We ran ωB97M-V//ωB97X-D3(BJ) on loss of PH3 from gas-phase Mo(CO)2(PH3)⁺ to form Mo(CO)2⁺ (remark: not checked against measurements; unsure, as CCSD(T) disagrees; a ground state's spin is unsure) and found that its energy change on dissociation at 0 K is 1.54 eV.
We ran CCSD(T)//ωB97X-D3(BJ) on gaseous GeMe2I2 (name: diiododimethylgermane) (remark: not checked against measurements; probably a little low, as the bonds to iodine come out too short) and found that its first VDE of the corresponding monoanion is 2.42 eV.
When the gas-phase dissociative ionization e⁻ + RuCpMe(CO)2 → RuMe(CO)2⁺ + Cp + 2 e⁻ is calculated with r²SCAN-D4//ωB97X-D3(BJ) (remark: not checked against measurements), the thermodynamic threshold energy at 0 K is 11.27 eV.
We ran r²SCAN+rVV10//rev-vdW-DF2 on the reaction SiF3CH3* → CH3* + SiF3* on Ni-terminated δ-Ni2Si(100) (axes b < a < c) (remark: not checked against measurements) and found that its reaction energy with each species adsorbed separately is -0.26 eV.
We ran RPBE on r²SCAN geometries on Te on Cu's site at the extrinsic stacking fault on (111) in cubic Cu (Fm-3m, no. 225) (remark: not checked against measurements) and found that its segregation energy at the site closest to the fault plane (negative = bound) is -0.130 eV.
We ran binary-encounter-Bethe (BEB) theory on Hartree-Fock orbitals with an ωB97M-V threshold on gaseous InH3(py) (name: trihydrido(pyridine)indium) (remark: not checked against measurements) and found that its k_iz (Maxwellian, T_e = 2 eV) is 5.6e-16 m³/s, its k_iz (Maxwellian, T_e = 3 eV) is 4.1e-15 m³/s, its k_iz (Maxwellian, T_e = 5 eV) is 2.4e-14 m³/s and its k_iz (Maxwellian, T_e = 10 eV) is 1.2e-13 m³/s.
When the gas-phase reaction TiCp2Me2 + SiH4 → TiCp2HMe + SiH3Me is calculated with ωB97M-V//PBE0-D3(BJ) (remark: not checked against measurements), the one-step barrier height in enthalpy at 298 K with respect to the free reactants is 125.2 kJ mol⁻¹, the apparent Gibbs free energy barrier of the single step at 298 K and 1 bar, relative to infinitely separated reactants is 176 kJ mol⁻¹, the apparent Gibbs free energy barrier of the single step at 500 K and 1 bar, relative to infinitely separated reactants is 212 kJ mol⁻¹ and the apparent Gibbs free energy barrier of the single step at 700 K and 1 bar, relative to infinitely separated reactants is 248 kJ mol⁻¹.
We ran rev-vdW-DF2//r²SCAN+rVV10 on the reaction O-H* + Mo(C6H6)2 → O-Mo(C6H6)(C6H6·H)* at a full inhibitor layer of bis(dimethylamino)dimethylsilane (bound by SiMe2(NMe2)2 + H* → SiC4H12N* + C2H7N; 2.1 per nm²), less one molecule per cell, on a-SiO2 with an OH site density of 4.1 sites/nm² (1.45 nm² cell) (remark: not checked against measurements; a spectator ligand has slipped on or left its metal; one patch of a glass that a learned potential made; the reference layer relaxed to a lower form; the slab has a lower form) and found that its energy barrier with respect to the adsorbed state is 1.98 eV.
We ran ωB97M-V/SMD//B3LYP-D4 with 12 explicit outer waters on the aqueous equilibrium [Ru(H2O)6]³⁺ + C7H5O2⁻ ⇌ [Ru(C7H5O2)(H2O)5]²⁺ + H2O (ligand, in any protonation state: benzoate) (remark: this method missed its lab check; the method's mean absolute error on like measurements is 1.8 log units) and found that its common logarithm of the equilibrium binding constant at 25 °C is 6.9 and its Δ_rG° at 25 °C is -39.3 kJ mol⁻¹.
When C on Be's site in wurtzite BeO (P63mc) (charge -4, C relaxed off the site, like an interstitial beside a vacancy, no free-carrier scattering, 1e20 defects/cm³, averaged over directions) is calculated with PBEsol (partly with r²SCAN force constants) + T-matrix and Boltzmann transport (remark: the same calculation in r2SCAN missed its lab check on dopants that give free carriers; the defect's scattering is probably a little low), the lattice thermal conductivity at 300 K with defect scattering from force-constant changes only is 96.3 W m⁻¹ K⁻¹.
We ran r2SCAN on an H atom (of a hydroxyl; nearest O at 0.984 and 1.87 Å; its O has Ga at 1.94 Å (which has 4 O), In at 2.23 Å (6 O), In at 2.36 Å (6 O)) at interstitial H (charge -1; as a hydroxyl; nearest metals Ga at 2.6 Å, In at 2.6 Å, Ga at 2.6 Å, In at 2.7 Å and Ga at 3.1 Å) in amorphous phase of In-Ga-Zn-O with 2:2:1 cation stoichiometry (remark: such values missed their lab check, which had only other elements; a learned potential made the glass; it may ionize in a larger cell; metals trap two of the electrons, and in HSE06 such forms are almost never as stable as charge +1) and found that its ²H NMR quadrupolar coupling parameter C_Q is 0.240 MHz and its EFG tensor asymmetry is 0.06.
We ran rev-vdW-DF2 on Ti(CH3CH(CH2)CH3)CpCl2 adsorbed on Al-terminated Al3Ti(110) and found that its maximum C-C bond length within the adsorbate is 1.55 Å and its max. Ti-Cl bond length (adsorbate) is 2.44 Å.